Calculated properties

According to r2SCAN+rVV10, BiGa2Se4 [P4/nnc] has a mean net atomic charge of Bi from Bader analysis of 0.84 e, a mean net atomic charge of Ga from Bader analysis of 1.07 e and a mean net atomic charge of Se from Bader analysis of -0.75 e.
At the r²SCAN level, Sc2Co2Ge2C [C2/m, monoclinic] shows a mean net atomic charge of Sc from Bader analysis of 1.62 e, a mean net atomic charge of Co from Bader analysis of -0.13 e, a mean net atomic charge of Ge from Bader analysis of -0.79 e and a mean net atomic charge of C from Bader analysis of -1.39 e.
According to r2SCAN+rVV10, SbP3Se9 [Cc, monoclinic] has a mean net atomic charge of Sb from Bader analysis of 0.92 e, a mean net atomic charge of P from Bader analysis of 0.45 e and a mean net atomic charge of Se from Bader analysis of -0.25 e.
At the r2SCAN+rVV10 level, Y6IrCl10 [P-1, triclinic] shows a mean net atomic charge of Y from Bader analysis of 1.86 e, a mean net atomic charge of Ir from Bader analysis of -3.15 e and a mean net atomic charge of Cl from Bader analysis of -0.80 e.
At the r²SCAN level, Zr3Zn2In [P4/mmm, tetragonal] shows a mean net atomic charge of Zr from Bader analysis of 0.99 e, a mean net atomic charge of Zn from Bader analysis of -1.06 e and a mean net atomic charge of In from Bader analysis of -0.86 e.
According to r2SCAN+U, Pr2CoPtO6 [P21/c] has a mean net atomic charge of Pr from Bader analysis of 2.23 e, a mean net atomic charge of Co from Bader analysis of 1.41 e, a mean net atomic charge of Pt from Bader analysis of 1.50 e and a mean net atomic charge of O from Bader analysis of -1.23 e.
According to r²SCAN, TiRhPdZn [F-43m, cubic] has a mean net atomic charge of Ti from Bader analysis of 1.53 e, a mean net atomic charge of Rh from Bader analysis of -0.98 e, a mean net atomic charge of Pd from Bader analysis of -0.83 e and a mean net atomic charge of Zn from Bader analysis of 0.28 e.
According to r²SCAN, Cu8Zn2Ga [C2/m, monoclinic] has a mean net atomic charge of Cu from Bader analysis of -0.08 e, a mean net atomic charge of Zn from Bader analysis of 0.20 e and a mean net atomic charge of Ga from Bader analysis of 0.25 e.
At the r²SCAN level, SrPtZnGa2 [I-4m2, tetragonal] shows a mean net atomic charge of Sr from Bader analysis of 1.40 e, a mean net atomic charge of Pt from Bader analysis of -1.24 e, a mean net atomic charge of Zn from Bader analysis of -0.02 e and a mean net atomic charge of Ga from Bader analysis of -0.07 e.
According to r²SCAN, Ca2PtIn8 [P4/mmm, tetragonal] has a mean net atomic charge of Ca from Bader analysis of 1.29 e, a mean net atomic charge of Pt from Bader analysis of -1.35 e and a mean net atomic charge of In from Bader analysis of -0.15 e.
At the r²SCAN level, VCo5 [Cmmm, orthorhombic] shows a mean net atomic charge of V from Bader analysis of 1.05 e and a mean net atomic charge of Co from Bader analysis of -0.21 e.
At the r²SCAN level, Ba2InGa4Al3 [P-4m2, tetragonal] shows a mean net atomic charge of Ba from Bader analysis of 1.19 e, a mean net atomic charge of In from Bader analysis of -0.13 e, a mean net atomic charge of Ga from Bader analysis of -1.08 e and a mean net atomic charge of Al from Bader analysis of 0.69 e.